Simulation summary

the gas-phase dissociative electron attachment e⁻ + Fe(CO)3(CNMe) → Fe(CO)3⁻ + CNMe (CNMe: methyl isocyanide) was studied in B2GP-PLYP-D3(BJ)//ωB97X-D3(BJ) (remark: not checked against measurements; a ground state's spin is unsure; spin-contaminated), where its 0 K thermochemical limit for the reaction equals -0.03 eV.
A B atom (bonded to 4 H and B) of intact adsorbed B2H6 on clean (110) surface of tungsten (at a coverage of 0.88/nm²) was studied in r2SCAN+rVV10 (remark: partly dissociated, with a bond stretched by over 18%; at best metastable, as a reacted form is lower), where its minimum B–H bond length equals 1.19 Å, its max. B-H bond distance equals 1.29 Å, its d(B–B) equals 1.80 Å and its perpendicular height above the outermost heavy atom of the adsorbate-free substrate equals 3.7 Å.
Within HSE06 ΔSCF on r2SCAN+rVV10 geometries, an In atom (in C2H6In; bonded to 2 C, and to O of the surface) of reacted InMe3 (split into C2H6In (on O) and CH3 (on Si)) on amorphous SiO2 with 4.1 Si-CH3 groups/nm² (at a coverage of 0.69/nm²) (remark: not checked against measurements; one small patch, and a learned potential made the glass; other products may be lower) is found to have a core-level shift (CLS) of In 3d5/2 relative to indium coordinated by 3 C in a free trimethylindium molecule of 0.09 eV.
The reaction O-H* + MoO2Cl2 → O-MoO2Cl* + HCl at a full inhibitor layer of ethanol (bound by EtOH + OH* → C2H5O* + H2O; 4.1 per nm²), less one molecule per cell, on amorphous TiO2 with 4.1 OH per nm² (1.46 nm² cell) was studied in rev-vdW-DF2//r2SCAN+rVV10 (remark: not checked against measurements; one patch of a glass that a learned potential made), where its ΔEr for non-interacting reactants going to non-interacting products equals 0.36 eV.
the reaction Rh(acac)(CO)2(g) + 3 (CH3)2NNH2(g) → Rh(s) + 3 CH3NCH2(g) + 3 HCN(g) + 4 CO(g) + 13/2 H2(g) (acac: acetylacetonate) was studied in r2SCAN+rVV10//rev-vdW-DF2 (remark: this method missed its lab check, putting depositions too far uphill), where its ZPE-uncorrected reaction energy (electronic energies only) equals 11.28 eV, its thermodynamic driving force as ΔG of reaction at 200 °C, each gas at 1 bar equals 0.70 eV, its thermodynamic driving force as ΔG of reaction at 300 °C, each gas at 1 bar equals -1.09 eV and its thermodynamic driving force as ΔG of reaction at 400 °C, each gas at 1 bar equals -2.88 eV.
polar Pca2₁ Hf0.5Zr0.5O2 containing Er on 6.25% of cation sites together with compensating O-site vacancies on 1.56% of O sites (zero stress, single Hf15Zr15Er2O63 SQS, single domain, axis 1 ∥ long axis, axis 3 ∥ P (fluorite reference)) was studied in r2SCAN+rVV10 (remark: not checked against measurements), where its piezoelectric modulus e33 equals -1.41 C/m², its piezoelectric modulus e31 equals -1.28 C/m², its piezoelectric modulus e32 equals -1.56 C/m², its piezoelectric modulus e15 equals -0.18 C/m² and its piezoelectric modulus e24 equals 0.65 C/m².
Within r2SCAN + T-matrix, Sn on Si's site in diamond cubic Si (Fd-3m) (neutral) (remark: not checked against measurements) is found to have a phonon frequency at the scattering resonance of 2.6 THz.
Within rev-vdW-DF2//r2SCAN+rVV10, the reaction Hf(NMe2)4 → C8H23HfN4* + H* (by C-H scission, on the surface's metal atoms; Hf(NMe2)4 = tetrakis(dimethylamido)hafnium) at a full inhibitor layer of aniline (bound by aniline → C6H6N* + ½ H2; 4.5 per nm²) on bare TiN(100) (1.78 nm² cell) (remark: not checked against measurements; from a constrained structure, not a true saddle; its electronic state is in doubt) is found to have an activation energy from the adsorbed state of 3.59 eV.
Within PBEsol on HSE06 geometries, As on Si's site next to interstitial O in 4H-SiC (P63mc) (4H polytype, charge 0, spin 1/2, on the quasi-cubic site of Si, about C1 symmetry, nucleus: Si with 4 C at 1.88 to 1.89 Å, 2.73 Å from the atom with the most spin) (remark: this charge is never the stable one; probably depends on the cell's size) is found to have a ∫(ρ↑ − ρ↓) dV over the atom's Voronoi cell of 0.044 electrons.
Within DFT-r2SCAN, an O atom (bonded to 1 In, 2 Ga and 1 Zn; 3.46 Å from the defect) at interstitial H (charge -1; as a hydroxyl; nearest metals Zn at 2.4 Å, Zn at 2.5 Å, Ga at 2.5 Å, Ga at 2.5 Å and In at 2.8 Å) in amorphous InGaZnO4 (remark: such values missed their lab check; a learned potential made the glass; metals trap two of the electrons, and in HSE06 such forms are almost never as stable as charge +1) is found to have a ¹⁷O QCC (C_Q) of 2.02 MHz and an asymmetry parameter η of the electric field gradient tensor of 0.40.
Within HSE06 on r2SCAN geometries, an O atom (neighbours Zn at 1.88 Å (which has 3 O), In at 2.13 Å (5 O), In at 2.26 Å (6 O), In at 2.41 Å (5 O); 2.52 Å from the defect) at an O vacancy (charge +1; the missing O was bonded to 2 In and 2 Zn; nearest metals Zn at 1.8 Å, In at 2.1 Å, Zn at 2.2 Å, In at 2.9 Å and Zn at 3.0 Å) in a-InZnO (In:Zn = 1:3) (remark: not checked against measurements; a learned potential made the glass; it may ionize in a larger cell; this form is never the stable one in HSE06) is found to have a ¹⁷O isotropic hyperfine coupling constant of -54.7 MHz, a smallest-magnitude principal component of the oxygen-17 hyperfine interaction of -44.9 MHz, an oxygen-17 principal hyperfine parameter A of intermediate magnitude of -45.4 MHz and a largest-magnitude principal value of the ¹⁷O hyperfine tensor of -73.9 MHz.
V_Ge near the SiO2/Si0.75Ge0.25(001) interface with Si0.75Ge0.25 coherently strained to Si (distance into Si0.75Ge0.25 from interface 1: 2.1 Å, first coordination shell of 1 Ge and 3 Si) was studied in HISS (remark: one site in one model; the defect moves or rebonds away from this site; includes a wider rearrangement of the stack; the same calculation in HSE06 missed its lab check), where its Et − Ev (0/-2), Si0.75Ge0.25 equals 1.09 eV.
polar Pca2₁ HfO2 containing Al on 6.25% of cation sites together with compensating O-site vacancies on 1.56% of O sites ((001)-oriented film, ε = -1% (biaxial), one Hf30Al2O63 special quasirandom structure, monodomain, x1 along the long cell axis, x3 along P referenced to fluorite) was studied in DFT-r2SCAN (remark: not checked against measurements), where its piezoelectric modulus e33 equals -1.06 C/m², its piezoelectric modulus e31 equals -1.77 C/m², its piezoelectric modulus e32 equals -1.59 C/m², its piezoelectric modulus e15 equals -0.33 C/m² and its piezoelectric modulus e24 equals 0.91 C/m².
Sn substituting for Sb in cubic gallium antimonide was studied in DFT-HSE06 (remark: not checked against measurements), where its highest stable defect charge state equals 0.00 e and its q_min (lowest stable charge state) equals -1 e.
Within DFT-r2SCAN, Si dangling bond (Ge, O, Si back bonds) near the interface in HfO2/SiO2/Si0.75Ge0.25(001) strained to match Si (0.6 Å into the Si0.75Ge0.25 from interface 1, the upper (001) face of Si0.75Ge0.25 against SiO2, total charge 0, reaction: Si-F + H2O → Si-OH + HF) (remark: one path at one site in one model; more than one step, with one saddle converged; not checked against measurements) is found to have an energy of the activated complex (ref. charge-neutral passivated site alone and free H2O) of 1.56 eV.
P substituting for Si in beta-silicon nitride (charge 0, spin 1/2, about C1 symmetry, nucleus: Si with 4 N at 1.73 to 1.79 Å, 2.59 Å from the atom with the most spin) was studied in r2SCAN on HSE06 geometries (remark: this charge is never the stable one), where its ∫(ρ↑ − ρ↓) dV over the atom's Voronoi cell equals 0.111 electrons.
(Al_Hf, V_O) defect pair at the 180° domain wall parallel to (100) in the polar orthorhombic Pca2₁ phase of Hf0.5Zr0.5O2 (reversal of the tetragonal pattern without a polar-layer shift, cations ordered on alternate planes normal to c, one defect of charge +1 per 51 Å² of wall, at (0, 0, 0) and (-0.25, -0.25, -0.25) of the nonpolar prototype cell, O site in 3-fold coordination) was studied in r2SCAN on r2SCAN+rVV10 geometries (remark: not checked against measurements; the defect changes its form as the wall passes; the defect's form is only metastable; uncorrected for its images' field, which can attract the wall), where its energy difference between the two domains (absolute value) equals 0.183 eV.
Within HISS, Ti in an interstitial position in monoclinic hafnium oxide (total magnetic moment 0 μB for q = +4 and 1 μB for q = +3) is found to have an offset ΔQ of the potential energy curve minima for charge states +4 and +3 of 3.90 amu^½ Å and a largest atom displacement on changing charge state, +4/+3 of 0.32 Å.
A surface Si atom (bonded to 4 Ni and Si, and to Cl of the adsorbate; 0.1 Å above the adsorbate-free surface's top heavy atom) beside reacted SiMe2Cl2 (split into C2H6ClSi (on Ni and Si) and Cl (on Si)) on clean NiSi(010) slab (Miller indices referred to the Pnma cell with b shortest) (at a coverage of 0.89/nm²) was studied in RPBE ΔSCF on r2SCAN+rVV10 geometries (remark: its lab check passed, but had no case like this; the thin slab distorts; the surface is metastable, as it has a lower form; other products may be lower), where its Si 2p3/2 core-level binding energy relative to EF (calibrated against one experimental peak) equals 99.93 eV and its Si 2p3/2 binding energy shift relative to the substrate peak equals 0.25 eV.
Within r2SCAN+rVV10, the reaction SiMe(NMe2)3 → SiMe(NMe2)2* + NMe2* (SiMe(NMe2)3 = tris(dimethylamino)(methyl)silane) on amorphous Al2O3 with 7.2 OH per nm² (1.11 nm² cell) (remark: one patch of a glass that a learned potential made; the slab has a lower form) is found to have a QTAIM charge of the reacting Al atom at the transition state of 2.58 e, a QTAIM charge of the reacting O atom at the transition state of -1.50 e, a QTAIM charge of the reacting Si atom at the transition state of 3.12 e and a QTAIM charge of the reacting N atom at the transition state of -1.33 e.
Within r2SCAN-D4//PBE0-D3(BJ), the gas-phase reaction [BaMe2]2 → 2 BaMe2 (remark: not checked against measurements) is found to have a reaction enthalpy for dissociation at 298 K of 201.2 kJ/mol.
half-Heusler MgPdSb (geometry optimized at the r²SCAN level) was studied in r2SCAN + Boltzmann transport with a constant relaxation time (remark: this method missed its lab check on Hall coefficients for a constant mean free path), where its ordinary RH (295 K, B → 0) equals 1.71 ×10⁻¹⁰ m³/C.
Within PBE0-D3(BJ), gaseous TaI5 is found to have a shortest center-to-ligand Ta-I distance of 2.639 Å, a largest Ta-I separation between central Ta and a ligand I of 2.693 Å, an IAO partial charge of the central Ta atom of 0.79 e and a net Bader charge on the Ta center of 1.96 e.
Within ωB97M-V//ωB97X-D3(BJ), gaseous GeMe2(NH2) (name: amidodimethylgermanium) is found to have a Ge 4p contribution to the orbital from which the electron is removed in vertical ionisation of 48 %, a N 2p contribution to the orbital from which the electron is removed in vertical ionisation of 17 %, a Ge 4s contribution to the orbital from which the electron is removed in vertical ionisation of 14 %, a C 2p contribution to the orbital from which the electron is removed in vertical ionisation of 10 %, a H 1s contribution to the orbital from which the electron is removed in vertical ionisation of 6 % and a share of the vertical-ionization hole orbital not accounted for by the isolated atoms' occupied shells of 4 %.
Within transition-state theory on HSE06-D3(BJ)//r2SCAN+rVV10 (no better than guessing on published processes), the initial uptake of bis(acetylacetonato)dicarbonylruthenium with no inhibitor on model Cu native oxide (Cu2O(100), [μ-OH] = 5.6 nm⁻²) vs. a-SiO2 ([OH] = 4.1 nm⁻²) (P_prec = 10 Pa) (remark: r2SCAN+rVV10 missed its lab check on sticking probabilities; first steps on ideal surfaces, not a film's selectivity; one patch of a glass that a learned potential made; the limits are for a further step that takes 1 s or no time; the slab has a lower form; this approach missed its lab check on selectivity; uptake on SiO2 is rough; uptake on oxidised Cu is rough) is found to have a log₁₀ of uptake rate on oxidized Cu over SiO2 (lower limit, 150 °C) of -4.4 and a log10 of the oxidized-Cu/SiO2 uptake rate ratio, upper limit, at 150 °C of 2.5.
hydrogen-occupied oxygen vacancy (one H) in a-In-Ga-Zn-O, metal atomic ratio In:Ga:Zn = 1:1:2 (averaged over sites, Fermi level at EC, chemical potentials from ½O2 and ½H2) was studied in HISS (remark: a learned potential made the glass; not checked against measurements), where its energy of formation for charge state +1 equals 3.83 eV.
gaseous Ru(allyl)2 (name: bis(allyl)ruthenium) was studied in binary-encounter-Bethe (BEB) theory on Hartree-Fock orbitals with an ωB97M-V threshold (remark: not checked against measurements; Hartree-Fock's electronic state may differ from DFT's; a ground state's spin is unsure), where its total ionisation cross section σ_ion for 8 eV electrons equals 0.293 Å², its total ionisation cross section σ_ion for 10 eV electrons equals 0.976 Å², its total ionisation cross section σ_ion for 12 eV electrons equals 2.33 Å², its total ionisation cross section σ_ion for 15 eV electrons equals 4.71 Å², its total ionisation cross section σ_ion for 20 eV electrons equals 9.15 Å² and its total ionisation cross section σ_ion for 30 eV electrons equals 15.5 Å².
Within ωB97M-V//ωB97X-D3(BJ), the gas-phase dissociation AlMe3(CO)⁺ → AlMe3⁺ + CO (remark: not checked against measurements) is found to have a reaction energy for dissociation at 0 K of 0.57 eV.
Within r2SCAN-D4//ωB97X-D3(BJ), the gas-phase ion-pair formation e⁻ + NiCl2(SMe2) → NiCl(SMe2)⁺ + Cl⁻ + e⁻ (remark: not checked against measurements; an electronic state is unsure) is found to have a 0 K thermochemical limit for the reaction of 7.41 eV.
polar orthorhombic (Pca21) Hf0.5Zr0.5O2 with Y on 6.25% of the cation sites, Ga on 6.25% of the cation sites and compensating vacancies on 3.12% of the O sites (stress-free, one quasi-random Hf14Zr14Y2Ga2O62 cell) was studied in r2SCAN+rVV10 (remark: not checked against measurements), where its mean optical dielectric constant equals 4.74.
Within HSE06 on r2SCAN geometries, an O atom (bonded to 1 In and 2 Ga; 3.85 Å from the defect) at interstitial H (charge +1; as a hydroxyl; nearest metals Ga at 2.2 Å, Ga at 2.5 Å, Ga at 2.7 Å, In at 2.8 Å and Ga at 3.3 Å) in amorphous oxide with a metal composition of In:Ga:Zn = 2:2:1 (remark: such values missed their lab check; a learned potential made the glass) is found to have a ¹⁷O QCC (C_Q) of 5.59 MHz.
polar orthorhombic (Pca21) ZrO2 with N on 3.12% of the anion sites and F on 3.12% of the anion sites (supercell of Zr32O60N2F2, σij = 0 for all components) was studied in DFT-HSE06 (remark: not checked against measurements), where its mean optical dielectric constant equals 4.71.